Calculated properties

Calculations on Zr<sub>2</sub>TiNiSi<sub>4</sub> (space group Pm, monoclinic) ((010) plane strained biaxially by -3%) with DFT (PBE) yield an average DOS within approximately ±0.2 eV of the Fermi level of 0.523 states/eV per atom.
Calculations on TaNbO<sub>5</sub> (space group P2<sub>1</sub>/m, monoclinic) (at 16 gigapascals) with DFT (PBE) yield a calculated VBM–CBM gap of 2.24 eV.
Calculations on Zr<sub>3</sub>Si<sub>3</sub>N<sub>8</sub> (space group R3, rhombohedral) (constrained to the Ge<sub>3</sub>Si<sub>3</sub>N<sub>8</sub> lattice) with DFT (PBEsol) yield an electron effective mass m* of 0.48 mₑ.
With DFT (PBE), we obtain for CuAu-ordered InGaP<sub>2</sub> ((001) plane strained biaxially by +2%) an energy relative to the unstrained structure of 5.673 meV atom⁻¹ and an average of the two in-plane principal stresses (tension taken as positive) of 1.941 GPa.